Computed values

At the HSE06+D3(BJ) level, Mo3S2Se4 in Cm, no. 8 (remark: doubtful: it includes the strain energy of another functional's geometry) shows a heat of formation of -0.84 eV per atom.

According to HSE06, Tl6SePo2 in C2/m, no. 12 (remark: doubtful: it includes the strain energy of another functional's geometry) has a heat of formation of -0.26 eV per atom.

At the rMS-RPBEl level, MgZr2Ir3 in P4/mmm, no. 123 (remark: doubtful: it includes the strain energy of another functional's geometry) shows a heat of formation of -0.72 eV per atom.

According to MACE-MPA-0 (machine-learned potential), Th4CuAg3As4O4 in I-42m, no. 121 has a heat of formation of -1.95 eV per atom.

According to HSE06, Sn5S6 in C2/m, no. 12 has a heat of formation of -0.39 eV per atom.

At the GGA-PBEsol level, BeZn3Te4 in P-43m, no. 215 shows a heat of formation of -0.38 eV per atom.

According to PET-OMat-S (machine-learned potential), Ga4AlAs3Sb2 in R3m, no. 160 has a heat of formation of -0.23 eV per atom.

At the r²SCAN level, SrAg2SnS4 in I222 shows a heat of formation of -0.88 eV per atom.

According to PET-MAD-S 1.6 (machine-learned potential), Ba5Zn4Ga in P4/mmm, no. 123 has a heat of formation of -0.24 eV per atom.

At the r²SCAN level, La2PTe in Pmmn, no. 59 shows a heat of formation of -1.89 eV per atom.

At the PET-OMAD-S (machine-learned potential) level, Ba2In5AlGa2 in P-4m2, no. 115 shows a heat of formation of -0.38 eV per atom.

At the r2SCAN+D3(BJ) level, As3PSe6 in Cm, no. 8 shows a heat of formation of -0.06 eV per atom.

At the rVV10 level, a two-dimensional (2D) nanosheet of NbMoS2Se2 in Cm, no. 8 (1 layer thick) shows a heat of formation of -0.77 eV per atom.

According to LDA, CsRb2Ag3P2 in R-3m has a heat of formation of -0.36 eV per atom.

At the MS-B86bl level, GdPd2In in Fm-3m (remark: doubtful: it includes the strain energy of another functional's geometry) shows a heat of formation of -0.78 eV per atom.

According to r²SCAN, Cd3Hg5Be2S2Te8 in Pm has a heat of formation of -0.32 eV per atom.

According to MS2, Nb4Al2CN in P-3m1 (remark: doubtful: it includes the strain energy of another functional's geometry) has a heat of formation of -0.67 eV per atom.

At the r²SCAN level, SrCa2ZnO4 in Cmcm, no. 63 shows a heat of formation of -2.73 eV per atom.

According to LDA, NbPdZn2 in P4/mmm, no. 123 (remark: doubtful: it includes the strain energy of another functional's geometry) has a heat of formation of -0.28 eV per atom.

At the r²SCAN level, Cs2Zn3Cd5P2As4 in Fmm2, no. 42 shows a heat of formation of -0.33 eV per atom.

According to LDA, ZrNbMo2Cr4C4 in I4mm, no. 107 (remark: doubtful: it includes the strain energy of another functional's geometry) has a heat of formation of -0.22 eV per atom.

According to r²SCAN, SiGe2 in C2221, no. 20 has a heat of formation of 0.20 eV per atom.

According to MACE-MPA-0+D3(BJ) (machine-learned potential), In7GaSe8 in Cm, no. 8 has a heat of formation of -0.51 eV per atom.

According to GGA-PBEsol, Zn2GeSe4 in I-42d, no. 122 has a heat of formation of -0.37 eV per atom.